Formula  Symmetry  Case  Method  Remark  Result
monoclinic HZO (HfZrO4)  Pc  (Si_Hf–Va_O) defect complex, -2 charge state, polar o-phase, Hf and Zr ordered on alternate (001) planes, O site with O–Hf = 2.04–2.13 Å (×2) and O–Zr = 2.17 Å (×1)  r²SCAN  such values missed their lab check  initial-state O 1s binding-energy shift from the perfect crystal (mean over 3 atoms 3.2 Å from the defect's centre) -0.16 eV; initial-state O 1s binding-energy shift from the perfect crystal (one atom 3.3 Å from the defect's centre, the lower in value of 2 sorts there) -0.83 eV; initial-state O 1s binding-energy shift from the perfect crystal (one atom 3.3 Å from the defect's centre, the higher in value of 2 sorts there) 0.08 eV; initial-state O 1s binding-energy shift from the perfect crystal (one atom 3.6 Å from the defect's centre) -0.18 eV
baddeleyite-type hafnia  -  B_i, net charge -1 e  r²SCAN  such values missed their lab check  initial-state O 1s binding-energy shift from the perfect crystal (one atom 2.9 Å from the defect's centre, the higher in value of 2 sorts there) -0.20 eV; initial-state O 1s binding-energy shift from the perfect crystal (one atom 3.0 Å from the defect's centre, the lower in value of 2 sorts there) -0.20 eV; initial-state O 1s binding-energy shift from the perfect crystal (one atom 3.0 Å from the defect's centre, the higher in value of 2 sorts there) -0.05 eV; initial-state O 1s binding-energy shift from the perfect crystal (one atom 3.2 Å from the defect's centre) -0.16 eV; initial-state O 1s binding-energy shift from the perfect crystal (one atom 4.4 Å from the defect's centre) -0.37 eV
alpha-aluminum oxide  -  (F_O–H_i) defect complex, net charge 0 e  r²SCAN  such values missed their lab check  initial-state O 1s binding-energy shift from the perfect crystal (mean over 3 atoms 2.9 Å from the defect's centre) -0.13 eV; initial-state O 1s binding-energy shift from the perfect crystal (one atom 3.0 Å from the defect's centre) -0.12 eV
baddeleyite (zirconium dioxide)  -  (Al_Zr–N_O) defect complex, defect charge +2, O site with CN = 3, host d(O–Zr) = 2.05–2.16 Å  r²SCAN  such values missed their lab check  initial-state O 1s binding-energy shift from the perfect crystal (one atom 3.4 Å from the defect's centre, the lower in value of 2 sorts there) 0.32 eV; initial-state O 1s binding-energy shift from the perfect crystal (one atom 3.4 Å from the defect's centre, the higher in value of 2 sorts there) 0.44 eV; initial-state O 1s binding-energy shift from the perfect crystal (one atom 3.5 Å from the defect's centre) 0.73 eV; initial-state O 1s binding-energy shift from the perfect crystal (one atom 4.2 Å from the defect's centre) 0.29 eV; initial-state O 1s binding-energy shift from the perfect crystal (one atom 5.4 Å from the defect's centre) 0.64 eV
bixbyite In2O3  Ia-3  Nb on In's site, charge +2, on the In site with 6 O at 2.13 to 2.23 Å  r²SCAN  such values missed their lab check  initial-state O 1s binding-energy shift from the perfect crystal (mean over 2 atoms 1.9 Å from the defect's centre) 1.23 eV; initial-state O 1s binding-energy shift from the perfect crystal (mean over 2 atoms 2.0 Å from the defect's centre) 1.30 eV; initial-state O 1s binding-energy shift from the perfect crystal (mean over 2 atoms 2.2 Å from the defect's centre) 0.93 eV; initial-state O 1s binding-energy shift from the perfect crystal (mean over 2 atoms 3.8 Å from the defect's centre) 0.75 eV
alpha-quartz silicon dioxide  P3_221  Ag_i, net charge +1 e  r²SCAN  such values missed their lab check  initial-state O 1s binding-energy shift from the perfect crystal (mean over 2 atoms 2.2 Å from the defect's centre) 1.69 eV; initial-state O 1s binding-energy shift from the perfect crystal (one atom 2.5 Å from the defect's centre) 1.37 eV; initial-state O 1s binding-energy shift from the perfect crystal (mean over 2 atoms 2.6 Å from the defect's centre, the lower in value of 2 sorts there) 1.23 eV; initial-state O 1s binding-energy shift from the perfect crystal (one atom 2.6 Å from the defect's centre, the higher in value of 2 sorts there) 1.35 eV; initial-state O 1s binding-energy shift from the perfect crystal (one atom 3.2 Å from the defect's centre) 0.89 eV; initial-state O 1s binding-energy shift from the perfect crystal (one atom 3.3 Å from the defect's centre) 0.88 eV
monoclinic IGZO (InGaZnO4)  P2/m  H_i, +1 charge state, Ga and Zn arranged in ordered rows  r²SCAN  such values missed their lab check  initial-state O 1s binding-energy shift from the perfect crystal (one atom 1.0 Å from the defect's centre) 1.72 eV; initial-state O 1s binding-energy shift from the perfect crystal (mean over 2 atoms 2.1 Å from the defect's centre) 0.33 eV; initial-state O 1s binding-energy shift from the perfect crystal (one atom 2.2 Å from the defect's centre) 0.26 eV; initial-state O 1s binding-energy shift from the perfect crystal (mean over 2 atoms 3.5 Å from the defect's centre) 0.35 eV; initial-state O 1s binding-energy shift from the perfect crystal (mean over 4 atoms 3.6 Å from the defect's centre, the 3rd highest in value of 3 sorts there) 0.39 eV; initial-state O 1s binding-energy shift from the perfect crystal (mean over 2 atoms 3.6 Å from the defect's centre, the 2nd highest in value of 3 sorts there) 0.65 eV
beta-gallium(III) oxide  C2/m  (Al_Ga–Ga_i) defect complex, defect charge +3, Ga site with CN = 4, host d(Ga–O) = 1.84–1.87 Å  r²SCAN  such values missed their lab check  initial-state O 1s binding-energy shift from the perfect crystal (one atom 3.3 Å from the defect's centre) 1.05 eV; initial-state O 1s binding-energy shift from the perfect crystal (mean over 2 atoms 3.9 Å from the defect's centre) 1.52 eV